First-principles data

compound, space group, functional, lattice constant a [Å], lattice constant b [Å], lattice constant c [Å], density [g/cm³], mean distance to the nearest neighbour [Å]
orthorhombic CaLaCuSSe₂, Cmcm, DFT-PBEsol, 4.007, 12.75, 10.79, 5.212, 2.568
TaWRh4Ni2, Amm2, DFT-r2SCAN, 4.292, 5.409, 9.305, 13.74, 2.631